DFT results

When Li₂SnF₆ in P3̄1m is calculated with r²SCAN+rVV10, the density-of-states mass of the electrons is 0.80 mₑ, the electron mass in the lightest direction is 0.81 mₑ, the electron mass in the heaviest direction is 0.81 mₑ, the electrons' distance to the next band at their edge is 5.00 eV, the density-of-states mass of the holes is 23.65 mₑ and the hole mass in the lightest direction is 6.52 mₑ.
We ran r²SCAN on MoN₂ in P6₃/mmc and found that its calculated band gap is 1.24 eV.